Computed values

We ran DFT-r2SCAN on Nb$_{9}$TiBa$_{4}$O$_{18}$ (P4/mmm) and found that its elastic shear modulus is 117 GPa and its E is 292 GPa.
We ran a fit to the RPA's screening (on r²SCAN's bands) on GaPrTe$_{2}$ (P2$_{1}$/m) and found that its screening wave vector is 1.21 Å⁻¹.
When the (0001) surface of Fe3GaAl (R-3m) is calculated with DFT-r2SCAN, the E$_{surf}$ is 1.57 J/m^2.
We ran DFT-r2SCAN on AlMnCu$_{2}$Se$_{4}$ (I$\bar{4}$) and found that its total magnetic moment per atom is 0.50 Bohr magnetons per atom.
We ran DFT-HSE06 on ordered Mg$_{0.5}$Cd$_{0.5}$GeP$_{2}$ (I$\bar{4}$) and found that its calculated electronic band gap is 2.18 eV.
When Li2Si (R-3m) is calculated with DFT-r2SCAN, the r.m.s. velocity on the Fermi surface is 8.06 10⁵ m/s, the a-axis plasma energy ħω_p is 4.78 eV, the ħω_p,b is 4.78 eV and the ħω_p,c is 2.43 eV.
We ran Boltzmann equation in r²SCAN+U, with Li's mass set to 1 on SnNiLiO$_{4}$ (Imma) (temperature: 300, grain: 20, mass of: Li, mass: 1.0) (remark: without scattering by spins) and found that its b-axis κ$_{L}$ at 300 K (r2SCAN+U, phonon BTE, one element's mass altered) is 14.80 W m⁻¹ K⁻¹, its c-axis lattice thermal conductivity at 300 K from the Boltzmann transport equation in r2SCAN+U with the atomic mass of one element modified is 12.27 W m⁻¹ K⁻¹ and its average lattice thermal conductivity for a grain size of 20 nm at 300 K (BTE, r2SCAN+U, atomic mass of one element changed) is 4.82 W m⁻¹ K⁻¹.
We ran DFT-r2SCAN on Fe2Ni9Sb (P4/mmm) and found that its bulk elastic modulus is 199 GPa.